DFT results

2H-aluminum nitride, vacancy-Hf pair (V_N–Hf_Al), charge -1, spin 1/2, about C1 symmetry, nucleus: Al with 3 N at 1.92 to 1.95 Å, 2.76 Å from the atom with the most spin / r²SCAN on HSE06 geometries / quadrupole coupling constant C_Q(²⁷Al): -8.51 MHz / N↑ − N↓ in the atom's Voronoi cell: 0.048 electrons
α-aluminum oxide (R3̄c, rhombohedral), Zr-Mg pair (Zr_Al–Mg_Al), charge -1, spin 1/2, about C1 symmetry, nucleus: Al with 6 O at 1.80 to 2.00 Å, 3.27 Å from the atom with the most spin / HSE06 / quadrupole coupling constant C_Q(²⁷Al): -4.42 MHz / asymmetry parameter η: 0.69 / N↑ − N↓ in the atom's Voronoi cell: 0.006 electrons / integrated s spin density inside the atomic PAW sphere: 0.002 electrons / p contribution to the site's PAW-sphere spin magnetisation: 0.001 electrons / N_d↑ − N_d↓ in the atom's PAW sphere: 0.002 electrons